First-principles data

1. tetragonal AgBHg2Se4 (space group I-4): r2SCANh computed lowest direct bandgap 0.62 eV, ρ 7.23 g/cm^3, energy above the convex hull of competing phases 41 meV/atom
2. K2NbO3Cl (space group I4mm): r²SCAN net magnetization 0.0 μB/atom
3. trigonal AlGa2Pt2 (space group P-3m1): r2SCAN+rVV10 mean atomic volume 16 Å³ per atom
4. tetragonal Ba3CO5 (space group I4/mcm): r²SCAN enthalpy of formation -2.5 eV/atom
5. Li7Ni8CuBi8 (space group Fm-3m): r2SCAN+rVV10 mean atomic volume 18 Å³ per atom
6. Co3CdN (space group Pm-3m), (111) surface: r²SCAN surface energy 1.5 J/m^2
7. orthorhombic Al2Au3Cu (space group Pmc21): r²SCAN net magnetization 0.0 μB/atom
8. hexagonal Co12Nb2P7 (space group P-6): r²SCAN shear modulus μ 111 GPa, Young's modulus E 288 GPa